Simulation summary

With r2SCAN+U, we obtain for Al2WO6 (space group Pbcn, #60) a volume of 9.5 Å³/atom.
Calculations on Mn2TcO6 (space group P-31m, #162) with HSE06 hybrid DFT yield a site magnetic moment (max.) of 2.53 Bohr magnetons, a saturation magnetisation μ_0M_s of 0.00 T and a ferromagnetic stabilization energy relative to the lowest competing magnetic order of -43 meV per magnetic atom.
With r2SCAN+rVV10, we obtain for YAl3S6 (space group P-31m, #162) a net magnetic moment μ of 0.00 Bohr magnetons per atom.
Calculations on Li3SrGaSe4 (space group Pca2_1, #29) with r2SCAN meta-GGA yield a D_calc of 3.72 g cm⁻³ and a cohesive energy per atom of 3.56 eV/atom.
Calculations on CaMgGe2 (space group Pnma, #62) with r2SCAN meta-GGA yield a formation energy per atom of -0.38 eV/atom.
Calculations on MnFe2IrO6 (space group C2/m, #12) with r2SCAN+U yield a site magnetic moment (max.) of 3.74 Bohr magnetons, a saturation magnetisation μ_0M_s of 0.00 T and a spin polarization ratio at the Fermi energy (absolute value) of 0.00 %.
Calculations on LaVF7 (space group P2_1/c, #14) with r2SCAN+U+rVV10 yield a D_calc of 4.95 g cm⁻³ and an energy relative to competing phases of 26 meV atom⁻¹.
With r2SCAN meta-GGA, we obtain for Si2O3F2 (space group R-3m) a net magnetic moment μ of 0.00 Bohr magnetons per atom.
With r2SCAN+U, we obtain for NiMo2O6 (space group C2/m) a shear elastic modulus of 77 GPa and a Young modulus of 199 GPa.
Calculations on CuMg2GaS4 (space group I-42m, #121) with HSE06 hybrid DFT yield a calculated direct gap Eg^dir of 2.96 eV and a calculated band gap in the presence of spin-orbit coupling of 2.95 eV.
With r2SCAN+rVV10, we obtain for palladium monocarbide (space group P-3, #147) a volume of 11.9 Å³/atom.
With derived from diffusion Monte Carlo on cohesion (with LDA's fixed nodes) and from the RPA on formation and cohesion (on r2SCAN's orbitals), we obtain for MgB2C2 (space group Cmce) a RPA underestimate of E_coh of 0.36 eV/atom.